| formula | space group | system | functional | theoretical band gap [eV] | observed |
|---|---|---|---|---|---|
| trigonal ordered Sn0.125Si0.875C | P3m1, trigonal | - | WC | 0.72 | - |
| trigonal In3P2As | P3m1, trigonal | ε_biax = -1% in the (0001) plane | HSE06 | 1.01 | - |
| orthorhombic monostrontium ruthenate (SrRuO3) | Pnma, orthorhombic | ε_biax = -1.2% in the (100) plane | PBE | 0.00 | unstrained SrRuO3 (Pnma): band gap 0 eV (a metal, no gap) |
| WVTe4 | - | sheet, on the lattice of WMoTe4 | PBEsol | 0.00 | - |